{"compound": "tetragonal magnesium zirconium platinum antimonide MgZrPt2Sb2", "space_group": "No. 122", "method": "r2SCAN", "effective mass of holes in the a–b plane [m_0]": 0.47, "mh* along c [m_0]": 0.17}
{"compound": "triclinic cerium silver copper chloride CeAg2CuCl8", "space_group": "No. 2", "method": "r2SCAN+rVV10", "hole effective mass along [1−10] [m_0]": 0.98, "hole effective mass at 7° from the normal to the ab plane [m_0]": 7.0, "mh* at 7° from [110] [m_0]": 16}
{"compound": "CaCdFeF6", "space_group": "P42nm", "method": "r2SCAN+U", "mh* along c [m_0]": 36}
{"compound": "Ba4SrH10", "space_group": "R-3m", "method": "r2SCAN", "effective mass of holes in the a–b plane [m_0]": 0.51, "mh* along c [m_0]": 0.73}